First-principles data

When K2CaMgF6 (space group Fm-3m) (lattice fixed to that of Rb2CaMgF6) is calculated with r²SCAN (remark: without LO-TO splitting), the ω_max(Γ) is 481 cm^-1.